| formula | symmetry | case | method | remark | result | expt. |
|---|---|---|---|---|---|---|
| Ruddlesden-Popper barium orthostannate | I4/mmm, #139 | nickel replacing tin, substitution level 1/5 | DFT-HSE06 | doubtful | calculated widest band gap in the vicinity of the Fermi level 2.547 eV | - |
| HfNbSn2S8 | P3m1 | - | r²SCAN+D3(BJ) | - | lattice constant a 3.585 Å; c 23.83 Å | - |
| V4Mo3 | R-3m | neutral V vacancy (site 2 of 2), 28-atom cell, V-rich | DFT-PBEsol | - | formation energy 3.60 eV | - |
| CrZnZr2(110) surface | P4/mmm, #123 | film 9.2 angstroms in thickness | BEEF-vdW | - | DOS within ~0.2 eV of E_F 1.034 states/eV per atom; spin polarization ratio near the Fermi energy -37.02 %; largest atomic spin magnetic moment 2.704 Bohr magnetons | - |
| AuGa2La | R-3m, #166 | neutral lanthanum on the gold site, 32-atom cell, chemical potentials of the pure elements | r²SCAN+SOC | - | formation energy 1.82 eV | - |
| Cl5Cs2GeI | I4mm, #107 | - | DFT-PBEsol | - | elastic stiffness constant C33 14.31 GPa; elastic stiffness constant C44 8.14 GPa; ν_H 0.267; polycrystalline longitudinal elastic wave velocity v_l 2.331 km s⁻¹; transverse wave speed c_T in a polycrystalline solid 1.315 km s⁻¹; Debye temperature derived from elastic moduli 137.9 K | - |
| TiCo2Si | - | (110) film, about 8 Å thick | DFT-PBEsol | - | DOS within ~0.2 eV of E_F 0.793 states/eV per atom; spin polarization ratio near the Fermi energy 0.14 % | - |
| Al3Ga2Zn2(100) surface | C2/m, #12 | film 22.8 angstroms in thickness | DFT-r2SCAN | - | DOS within ~0.2 eV of E_F 0.341 states/eV per atom | - |
| CrTa3 | - | slab cut parallel to the (110) plane, thickness: approx. 9 Å | DFT-PBEsol | - | vacuum work function 4.71 eV | - |
| NiSi2 (nickel disilicide) | Fm-3m, #225 | neutral silicon vacancy defect, 24-atom supercell, Si-rich conditions | DFT (LDA) | doubtful: it includes the strain energy of another functional's geometry | formation energy 1.10 eV | - |
| CoNiCu3Al5 | P4mm | (110) surface, 8.2 Å film | r²SCAN+rVV10 | - | total magnetic moment per atom 0.06 Bohr magnetons per atom | - |
| BaWO4 (barium tungstate) | C2/c, #15 | arsenic replacing tungsten, substitution level 1/4 | DFT-HSE06 | - | calculated widest band gap in the vicinity of the Fermi level 5.159 eV; calculated energy of the lowest unoccupied state relative to the highest occupied state 0.789 eV; M_tot per cell 1 Bohr magnetons; largest atomic spin magnetic moment 0.224 Bohr magnetons | - |
| La2PTe | R3m, #160 | - | DFT-PBEsol | - | formation energy from the elements -1.61 eV/atom | - |
| CoRhSe4Ti(010) surface | Cm, #8 | film 8.7 angstroms in thickness | DFT-PBEsol | - | surface energy 0.82 J/m^2 | - |
| CoNi3 | P6_3/mmc, #194 | - | DFT (LDA) | doubtful: it includes the strain energy of another functional's geometry | formation energy from the elements 0.04 eV/atom | - |
| Nb6RhW | I4/mmm, #139 | - | DFT-PBEsol | - | K_0 214 GPa | - |
| artroeite (AlF3H2O2Pb) | - | neutral fluorine vacancy defect (next to 1 Al), 36-site supercell | DFT-HSE06 | - | avg. 1NN radial relaxation around the defect (+ outward, − inward) 0.166 Å; maximum host-atom displacement Δr_max 0.271 Å | - |
| SiO2 (silicon dioxide) | P2_12_12_1, #19 | tin replacing silicon (site 1 of 2), doped with 6.25% tin | DFT-HSE06 | doubtful: the cell isn't fully relaxed | calculated widest band gap in the vicinity of the Fermi level 6.260 eV; calculated energy of the lowest unoccupied state relative to the highest occupied state 6.260 eV | undoped SiO2 (phase not stated): band gap = 8.95 eV |
| Sc2Te | I4/mmm, #139 | yttrium replacing scandium (5-fold site), substitution level 1/20 | DFT-r2SCAN | - | lattice constant a 4.122 Å; c 16.18 Å; average distance from the dopant site to its 5 nearest neighbors 3.044 Å; per-atom volume change ΔV/V_0 1.183 % | - |
| P2Se4Zr5 | C2/m, #12 | neutral interstitial phosphorus, 33-site supercell | vdW-DF3-opt1 | - | DOS within ~0.4 eV of E_F 0.378 states/eV per atom | - |
| ordered Sr0.375Ca0.625(11-20) surface | R-3m, #166 | film 10.0 angstroms in thickness | DFT-r2SCAN | - | mean nearest-neighbour distance 3.931 Å; film thickness t from the outermost nuclear positions 8.839 Å; shortest nearest-neighbor distance 3.780 Å | - |
| ordered Ge0.2Si0.8 | I-4m2, #119 | neutral silicon vacancy defect (site 2 of 5), 50-site supercell | DFT-r2SCAN | - | avg. 1NN radial relaxation around the defect (+ outward, − inward) -0.104 Å; maximum host-atom displacement Δr_max 0.112 Å | - |
| CaGe2PtSi | I4mm, #107 | - | DFT (LDA) | - | DOS within ~0.4 eV of E_F 0.326 states/eV per atom | - |
| Al5CuNi2(11-20) surface | R3m, #160 | film 5.6 angstroms in thickness | r²SCAN+rVV10 | - | calculated E_gap 0.00 eV | - |
| In6Sn(11-20) surface | R-3, #148 | film 14.0 angstroms in thickness | DFT-HSE06 | - | vacuum work function 3.92 eV | - |
| AlCoSi | P2_1/m, #11 | neutral silicon vacancy defect, 36-atom cell, chemical potentials of the pure elements | PET-OMat-S (machine-learned potential) | - | formation energy 2.40 eV | - |
| C2S2YZr3 | P3m1, #156 | phosphorus replacing carbon (next to 6 Zr), substitution level 1/8 | DFT (LDA) | - | DOS within ~0.4 eV of E_F 0.305 states/eV per atom | - |
| TiAl3-type InPd3 | - | gold replacing palladium (site 1 of 2), substitution level 1/24 | DFT-r2SCAN | - | DOS within ~0.4 eV of E_F 0.423 states/eV per atom | - |
| AlAs3In2(110) surface | Cmc2_1, #36 | film 12.4 angstroms in thickness | DFT-HSE06 | - | calculated E_gap 1.75 eV | - |
| Pd6CuZn2 | Fmmm | - | DFT-r2SCAN | - | formation energy from the elements -0.35 eV/atom | - |
| Ag2In5 | I4/mmm | Cd substituting for In (site 2 of 3), 1 in 25 | DFT-r2SCAN | - | average distance from the dopant site to its 13 nearest neighbors 3.199 Å; per-atom volume change ΔV/V_0 -0.533 % | - |
| Al6Ni | P-1, #2 | - | MEAM (force field) | doubtful: it relaxed to a cell whose proportions differ from the given one's by over 8% | average volume per atom 15.5 Å³/atom | - |